- elementary step Si2H6* + Cl* ⟶ SiH3SiH2* + HCl* on Ni-terminated δ-phase Ni2Si(100) (axes b < a < c): rev-vdW-DF2 (remark: this method missed its lab check) Ea relative to separately adsorbed reactants 1.28 eV
- hexagonal SiC (4H, P6₃mc) containing 7.6×10²⁰ P atoms/cm³ in place of 1.56% of the C atoms, dopants: neutral and periodic, site: hexagonal, neighbors: 4 Si, lattice: undoped r2SCAN, site symmetry: 3m, SOC: off: HSE06 on r2SCAN geometries (remark: not checked against measurements; another form is close in energy, and other methods may prefer it) root-mean-square matrix element for electron scattering by dopants, multiplied by the cell volume, at wavevector transfer 1.18 Å⁻¹ and 0.00 eV from the band edge 91 eV Å³
- Cl adatom on W(110): RPBE (remark: the same calculation in r2SCAN+rVV10 missed its lab check on barriers) lowest-barrier direction's hop activation energy 0.127 eV
- In-Ga-Zn oxide (amorphous, 3:1:2 metal atomic ratio), In atom (bonded to 6 O; 2.64 Å from the defect) at interstitial H (charge -1; as a hydroxyl; nearest metals Zn at 2.3 Å, Zn at 2.5 Å, In at 2.6 Å, In at 2.6 Å and In at 2.9 Å): HSE06 on r2SCAN geometries (remark: such values missed their lab check, which had only other elements; a learned potential made the glass; it may ionize in a larger cell; metals trap two of the electrons, and in HSE06 such forms are almost never as stable as charge +1) ¹¹⁵In quadrupolar coupling constant C_Q 142 MHz